Simulation summary

compound  space group  case  theory  remark  isotropic ⁶⁹Ga hyperfine coupling a [MHz]  axial ⁶⁹Ga hyperfine coupling b (A∥ = a + 2b) [MHz]
wurtzite GaN  P63mc  Mg on Ga's site next to a vacancy of N, charge +1, spin 1/2, about Cs symmetry, nucleus: Ga with 4 N at 1.93 to 1.98 Å, 3.06 Å from the atom with the most spin, mean of 2 alike, the higher in isotropic coupling's size of 2 such  PBEsol on HSE06 geometries  this charge is never the stable one; rough, as it's sensitive to the k-mesh; the isotropic part lacks core polarization  32.8  1.74